First-principles data

Sn substituting for Sb (site 2 of 2) in Y5ScSb6 in C2/m (1 in 18) was studied in BEEF-vdW, where its density of states within about 0.4 eV of the Fermi energy equals 0.217 states/eV per atom.
Within hybrid DFT (HSE06), the Cd(Al) defect (site 2 of 3) in InGaAl3P5 in P1 (substitution level 1/12) (remark: doubtful: it includes the strain energy of another functional's geometry) is found to have a substitution energy of 2.5 eV.
Within DFT (r2SCAN), the Co(Cu) defect (site 1 of 2) in PtNiCu2 in I-4m2 (10% Co doping) (remark: doubtful: the average over energy may be far from the value at the Fermi level itself, and can even change the other way) is found to have a density of states within about 0.4 eV of the Fermi energy of 0.814 states/eV per atom.
A (010)-oriented slab of Ag2Cu2TeO6 (~9 Å thick, indexed on the ordered crystal's axes) was studied in hybrid DFT (HSE06) (remark: not the ground state; doubtful), where its electron affinity χ equals 4.0 eV.
Within DFT (PBEsol), the (110) surface of MnRhTe in F-43m (8.6 Å film) is found to have a density of states within about 0.2 eV of the Fermi energy of 0.465 states/eV per atom, a spin polarisation near the Fermi level of 89.02 % and a maximum local spin moment of 3.925 μ_B.
Cu6Hf2ZrAs6 in P-31m was studied in hybrid DFT (HSE06), where its calculated band-gap energy equals 0.0 eV.
MgHf3N4 in Pm-3m was studied in OFR2, where its density of states within about 0.4 eV of the Fermi energy equals 0.171 states/eV per atom.
Within MVS, the Ga3Al2P4Sb(010) surface in Imm2 (5.9 Å thick) is found to have a calculated band-gap energy of 0.0 eV.
Within DFT (PBEsol), the (11-20) surface of Co3AgCu3 in R3m (6.4 Å film) (remark: doubtful) is found to have a spin polarisation near the Fermi level of -57.80 %.
Sc3InSi4O14 in R-3m was studied in rSCAN, where its volume equals 9 Å3/atom.
The Cr(Si) defect (site 2 of 3) in HP2-silicon disulfide (substitution level 1/12) was studied in DFT (r2SCAN) (remark: doubtful: it includes the strain energy of another functional's geometry), where its substitution energy equals 1.0 eV.
Mg3Au2In3Ge in Cm was studied in DFT-LDA (remark: doubtful: it includes the strain energy of another functional's geometry), where its E_mix (ref. Mg3Au2Ge4 and Mg3Au2In4, both C2/m) equals 11.62 meV atom⁻¹.
Ba2GaSnAs in P21/m was studied in PET-MAD-S 1.6 (machine-learned potential), where its volume equals 36 Å3/atom.
the Zr2Ti3N5(010) surface in Immm (4.4 Å thick) was studied in r2SCAN+SOC (remark: doubtful: it includes the strain energy of another functional's geometry), where its γ_surf equals 1.5 J/m².
Within DFT (r2SCAN), the Ti(i)^0 defect in Ti6Co5 in Cmmm (in the titanium-rich limit, using a cell of 33 atoms) (remark: doubtful: it includes the strain energy of another functional's geometry) is found to have a formation energy E_f of 0.3 eV.
The Re(Ge) defect (site 1 of 2) in germanium diselenide in Fdd2 (substitution level 1/12) was studied in hybrid DFT (HSE06), where its calculated largest energy gap near the Fermi level equals 1.255 eV, its calculated HOMO-LUMO gap equals 1.255 eV, its total spin magnetic moment of the cell equals 1 μ_B and its maximum local spin moment equals 0.642 μ_B. When undoped GeSe2 (amorphous) is measured, the optical gap is 2.2 eV (optical absorption).
Within hybrid DFT (HSE06), the YSc2S3(11-20) surface in P-3m1 (7.4 Å thick) (remark: doubtful: it includes the strain energy of another functional's geometry) is found to have a γ_surf of 1.0 J/m².
RbAgZnS2 in Cmme was studied in DFT (PBEsol), where its ΔHf equals -0.7 eV/atom.
The (110) surface of Cs2ZrCl6 in Fm-3m (14.6 Å film) was studied in DFT-LDA, where its electron affinity χ equals 3.7 eV.
the MgPd2Ga(110) surface in Fm-3m (6.5 Å thick) was studied in r2SCAN+rVV10, where its E_vac − EF equals 4.5 eV.
Within AM05, the Sr2Pt2In(100) surface in C2/c (14.9 Å thick) (remark: doubtful: it includes the strain energy of another functional's geometry) is found to have a γ_surf of 1.0 J/m².
SiGe4C3 in I-42m was studied in DFT (PBEsol), where its C44 equals 135.2 GPa, its E_mix (ref. Si5C3 and Ge5C3, both I-42m) equals 68.76 meV atom⁻¹, its νH equals 0.203, its Vickers hardness HV from an empirical formula equals 16.27 GPa, its longitudinal sound velocity vl (polycrystalline) equals 7.445 km s⁻¹ and its transverse wave speed cT in a polycrystalline solid equals 4.542 km s⁻¹.
Within DFT-LDA, a 2D form of ZnAs2F12 in P-1 (2-layer slab) is found to have a calculated band-gap energy of 4.1 eV.
The Mg(Au)^0 defect (next to 6 Au, 1 Ga and 7 Mg) in Mg5Au6Ga in C2/m (24-site supercell, all Δμ = 0 relative to the elemental phases) was studied in r2SCAN+rVV10 (remark: doubtful: it includes the strain energy of another functional's geometry), where its formation energy E_f equals 0.6 eV.
Within DFT (PBEsol), the Mn(Ti) defect in titanium(II) sulfide in P-6m2 (substitution level 1/18) is found to have a substitution energy of 2.5 eV.
The Bi(P) defect (site 3 of 3) in In4P2AsSb in Pmm2 (substitution level 1/8) was studied in r2SCAN+D3(BJ)-ATM, where its substitution energy equals 0.7 eV.
Within hybrid DFT (HSE06), CaInAlS4 in Cmcm is found to have a calculated largest energy gap near the Fermi level of 2.545 eV and a calculated HOMO-LUMO gap of 2.545 eV.
Within DFT (PBEsol), Co substituting for C in SiC2N4 in Pn-3m (1 in 16) is found to have a total spin magnetic moment of the cell of 1 μ_B and a maximum local spin moment of 0.739 μ_B.
Within DFT (PBEsol), Zr5TaRu8Ga2 in P2/m is found to have a density of states within about 0.4 eV of the Fermi energy of 0.288 states/eV per atom and an E_mix (ref. Zr3Ru4Ga and Ta3Ru4Ga, both R-3m) of -30.09 meV atom⁻¹.
Within TM, the Se(S) defect (site 2 of 3) in Y6SiS5 in C2/m (5% Se doping) is found to have a density of states within about 0.4 eV of the Fermi energy of 0.386 states/eV per atom.
Within DFT (PBEsol), the Mo(Ti) defect in Ti2Nb3Ge3 in P6_3/mcm (substitution level 1/8) is found to have a density of states within about 0.4 eV of the Fermi energy of 0.858 states/eV per atom.
Within DFT (PBEsol), the YAlCO(11-20) surface in R-3m (5.2 Å thick) is found to have a VBM depth below vacuum of 3.4 eV.